compound & symmetry & system & theory & remark & result \\
\hline
boron nitride (BN) & F-43m, #216 & shear plane (111), shear direction [11-2], remaining stresses zero & r2SCAN & - & length of the most stretched B–N bond at 0% shear strain 1.563 angstrom; length of the most stretched B–N bond at 1.4% shear strain 1.568 angstrom; length of the most stretched B–N bond at 3.5% shear strain 1.576 angstrom; length of the most stretched B–N bond at 7% shear strain 1.589 angstrom; length of the most stretched B–N bond at 10.5% shear strain 1.602 angstrom; length of the most stretched B–N bond at 14% shear strain 1.615 angstrom \\
amorphous In-Ga-Zn oxide (In:Ga:Zn = 1:2:1) & - & O atom (neighbours Ga at 1.86 Å (which has 5 O), Zn at 1.88 Å (4 O), In at 2.20 Å (5 O); 3.08 Å from the defect) at an O vacancy (charge 0; the missing O was bonded to 3 In; nearest metals In at 1.8 Å, In at 2.0 Å, In at 2.6 Å, Ga at 3.4 Å and Ga at 4.0 Å) & HSE06 ΔSCF on r2SCAN geometries & not checked against measurements; a learned potential made the glass; includes a lasting rearrangement of the glass & O 1s binding energy relative to the average for oxygen in the defect-free film -1.20 eV \\
a-Si3N4 slab terminated by NH2 (4.3 nm⁻²) and NH (4.3 nm⁻²) & - & reaction [C2H2N3]* + HfCp(NMe2)3 → NMe2* + [C2H2N3]Hf(C5H5)(NMe2)2 (HfCp(NMe2)3 = (cyclopentadienyl)tris(dimethylamido)hafnium) at a full inhibitor layer of 1,2,4-triazole (bound by triazole + NH2* → C2H2N3* + NH3; 3.4 per nm²), less one molecule per cell,, in-plane cell area 1.16 nm² & r2SCAN+rVV10 & one patch of a glass that a learned potential made; the slab has a lower form & min of the two reacting Hf-N distances at the TS 2.57 angstrom; longer reacting Hf-N distance at the transition state 2.93 angstrom; min of the two reacting N-Si distances at the TS 1.91 angstrom; longer reacting N-Si distance at the transition state 2.47 angstrom \\
the reaction Mo(cyclo[CCHCHCHCH])(Cp)* → Mo(Cp)* + cyclo[CCHCHCHCH]* on Mo(111) & - & - & RPBE//rev-vdW-DF2 & - & activation energy (E_a) relative to the adsorbed reactant state 0.88 eV \\
single Cs atom on freestanding monolayer h-BN with one N vacancy & - & - & RPBE on r2SCAN+rVV10 geometries & not checked against measurements; assumes that the spin changes freely & through-sheet diffusion barrier from above, starting at the landing site 10.11 eV; penetration barrier from below, relative to the landing site 10.11 eV \\
gas-phase reaction CH2Cl2 → CH2Cl + Cl & - & - & CCSD(T)//PBE0-D3(BJ) & - & bond strength as the dissociation enthalpy at T = 298 K 323.7 kJ mol⁻¹ \\
S_Sc in Al3Sc(111) (Al/Sc-terminated, site depth 4.9 Å) & - & S does not stay on-site when relaxed & r2SCAN+rVV10 on rescaled rev-vdW-DF2 geometries & the same calculation in rev-vdW-DF2 missed its lab check on pure metals & S_Sc defect formation energy with chemical potentials from gas-phase H2S minus H2 for S and the elemental solid for Sc 2.80 eV \\
Cu(100) (clean surface) & - & ordered monolayer of the phosphonic acid C11H25O3P (R-PO(OH)2 → RPO3H* + ½ H2, R = undecyl), molecules packed at 5.26 per nm², 2 to a cell & BEEF-vdW on rev-vdW-DF2 geometries & not checked against measurements; a proton has passed between the heads, so the equation gives their average form & ΔE_rxn per molecule (vs uncoated surface + gas, negative if favourable) -1.82 eV \\
short-circuited MoN(0001)/Pca2_1-ZrO2(111)/MoN(0001) heterostructure with each electrode terminated by its Mo plane & - & monodomain ferroelectric 6 cation layers thick, NiAs-phase MoN strained to be commensurate with it, sharp interfaces, zero of polarization at cubic fluorite & PBEsol on r2SCAN+rVV10 geometries & the same calculation in HSE06 missed its lab check; the film became distorted at an interface & φ_Bn at the interface where P points from the electrode into the film 1.06 eV; Φ_n (P pointing toward the interface) 0.87 eV; φ_Bp at the interface where P points from the electrode into the film 2.77 eV; p-type SBH (polarization into the interface) 2.95 eV \\
2H-aluminum nitride & - & Mo replacing Al, 1 × 10^20 defects per cm^3, each with charge +1 and 2 unpaired electrons, no phonon scattering by free carriers & HSE06 (partly with r2SCAN force constants) + T-matrix and Boltzmann transport & the same calculation in r2SCAN missed its lab check on dopants that give free carriers; the defect's scattering is probably a little low; leaves out scattering by the defect's spin or reorientation & mean defect scattering rate of 2 THz phonons 3.5 ns⁻¹; mean defect scattering rate of 3 THz phonons 250 ns⁻¹; mean defect scattering rate of 4 THz phonons 130 ns⁻¹; mean defect scattering rate of 6 THz phonons 110 ns⁻¹; mean defect scattering rate of 8 THz phonons 82 ns⁻¹; mean defect scattering rate of 12 THz phonons 77 ns⁻¹ \\
alpha-quartz silica & - & N replacing O complexed with a F interstitial defect, charge -1, spin 1/2, about C1 symmetry, nucleus: Si with 3 O at 1.66 to 1.72 Å, 1 F at 1.72 Å and 1 N at 1.73 Å, 1.73 Å from the atom with the most spin & HSE06 & the isotropic part lacks core polarization & ²⁹Si Fermi contact term 33.0 MHz; b(²⁹Si) (A∥ = a + 2b) -0.95 MHz \\
reaction Cu(C2H5)* → Cu* + C2H5* on Al-terminated θ-CuAl2(001) & - & - & RPBE//rev-vdW-DF2 & this method puts whole depositions too far uphill; the surface itself rearranges & reaction energy with each species adsorbed separately -0.01 eV \\